compound  symmetry  functional  result
RbBaPaS4  I4mm  r2SCAN + SOC  valence-band spin splitting 0.00 meV; coefficient α of the SOC-induced valence-band spin splitting 0.05 eV Å; conduction band spin-splitting energy 0.00 meV
Ac1 Al1 H6  #166  r2SCAN + SOC  valence-band spin splitting 0.00 meV; coefficient α of the SOC-induced valence-band spin splitting 0.00 eV Å; conduction band spin-splitting energy 0.00 meV; conduction-band spin-splitting coefficient α 0.00 eV Å
Cl8 Mg1 Sn3  #21  r2SCAN + SOC  valence-band spin splitting 0.00 meV; conduction band spin-splitting energy 34 meV; conduction-band spin-splitting coefficient α 0.22 eV Å
K1 Rb1 S4 U1  #63  r2SCAN + SOC  valence-band spin splitting 0.00 meV; coefficient α of the SOC-induced valence-band spin splitting 0.00 eV Å; conduction band spin-splitting energy 0.00 meV; conduction-band spin-splitting coefficient α 0.00 eV Å
C8H14K2O12  #14  r2SCAN + SOC  valence-band spin splitting 0.00 meV; coefficient α of the SOC-induced valence-band spin splitting 0.00 eV Å; conduction band spin-splitting energy 0.00 meV; conduction-band spin-splitting coefficient α 0.00 eV Å
As2 Hg1 Na2 Rb2  #166  r2SCAN + SOC  valence-band spin splitting 0.00 meV; coefficient α of the SOC-induced valence-band spin splitting 0.00 eV Å; conduction band spin-splitting energy 0.00 meV; conduction-band spin-splitting coefficient α 0.00 eV Å
Cs2 O5 Sb2  #1  r2SCAN + SOC  valence-band spin splitting 30 meV; conduction band spin-splitting energy 0.00 meV; conduction-band spin-splitting coefficient α 0.13 eV Å
O24 P6 Ti3 W1  #146  r2SCAN + SOC  valence-band spin splitting 5 meV; ΔSO (conduction band) 0.41 eV; conduction band spin-splitting energy 13 meV
Rb3YAc2O6  C2/m  r2SCAN + SOC  valence-band spin splitting 0.00 meV; coefficient α of the SOC-induced valence-band spin splitting 0.00 eV Å; conduction band spin-splitting energy 0.00 meV; conduction-band spin-splitting coefficient α 0.00 eV Å
Y4AgBiS8  R3m  r2SCAN + SOC  valence-band spin splitting 6 meV; conduction band spin-splitting energy 43 meV; conduction-band spin-splitting coefficient α 0.57 eV Å
indium oxide fluoride  #70  r2SCAN + SOC  valence-band spin splitting 0.00 meV; coefficient α of the SOC-induced valence-band spin splitting 0.00 eV Å; conduction band spin-splitting energy 0.00 meV; conduction-band spin-splitting coefficient α 0.00 eV Å
As2 Ca1 K2 O7  #14  r2SCAN + SOC  valence-band spin splitting 0.00 meV; coefficient α of the SOC-induced valence-band spin splitting 0.00 eV Å; conduction band spin-splitting energy 0.00 meV; conduction-band spin-splitting coefficient α 0.00 eV Å
Cu2MgSn3S8  R-3m  r2SCAN + SOC  valence-band spin splitting 0.00 meV; coefficient α of the SOC-induced valence-band spin splitting 0.00 eV Å; conduction band spin-splitting energy 0.00 meV; conduction-band spin-splitting coefficient α 0.00 eV Å
Ag6 Cl1 F7  #146  r2SCAN + SOC  valence-band spin splitting 57 meV; conduction band spin-splitting energy 56 meV
Ba1 Nb8 O14  #55  r2SCAN + SOC  valence-band spin splitting 0.00 meV; coefficient α of the SOC-induced valence-band spin splitting 0.00 eV Å; conduction band spin-splitting energy 0.00 meV; conduction-band spin-splitting coefficient α 0.00 eV Å
rubidium indium molybdate  #62  r2SCAN + SOC  valence-band spin splitting 0.00 meV; coefficient α of the SOC-induced valence-band spin splitting 0.00 eV Å; conduction band spin-splitting energy 0.00 meV; conduction-band spin-splitting coefficient α 0.00 eV Å
CuInHfSe3  Cmcm  r2SCAN + SOC  valence-band spin splitting 0.00 meV; coefficient α of the SOC-induced valence-band spin splitting 0.00 eV Å; conduction band spin-splitting energy 0.00 meV; conduction-band spin-splitting coefficient α 0.00 eV Å
Ba1 I1 S1  #12  r2SCAN + SOC  valence-band spin splitting 0.00 meV; coefficient α of the SOC-induced valence-band spin splitting 0.00 eV Å; conduction band spin-splitting energy 0.00 meV; conduction-band spin-splitting coefficient α 0.00 eV Å
Ba6 F1 Ge2 N1  #14  r2SCAN + SOC  valence-band spin splitting 0.00 meV; coefficient α of the SOC-induced valence-band spin splitting 0.00 eV Å; conduction band spin-splitting energy 0.00 meV; conduction-band spin-splitting coefficient α 0.00 eV Å
As2 Ba2 Sn1  #14  r2SCAN + SOC  valence-band spin splitting 0.00 meV; coefficient α of the SOC-induced valence-band spin splitting 0.00 eV Å; conduction band spin-splitting energy 0.00 meV; conduction-band spin-splitting coefficient α 0.00 eV Å
C14H12Cl2Cu2N6  #15  r2SCAN + SOC  valence-band spin splitting 0.00 meV; coefficient α of the SOC-induced valence-band spin splitting 0.00 eV Å; conduction band spin-splitting energy 0.00 meV; conduction-band spin-splitting coefficient α 0.00 eV Å
Ca1 Ge2 Na4 Se6  #5  r2SCAN + SOC  valence-band spin splitting 23 meV; conduction band spin-splitting energy 5 meV
CsRhCdH6  P312  r2SCAN + SOC  valence-band spin splitting 100 meV; conduction band spin-splitting energy 23 meV
CaZn(AsO4)F  C2/c  r2SCAN + SOC  valence-band spin splitting 0.00 meV; coefficient α of the SOC-induced valence-band spin splitting 0.00 eV Å; conduction band spin-splitting energy 0.00 meV; conduction-band spin-splitting coefficient α 0.00 eV Å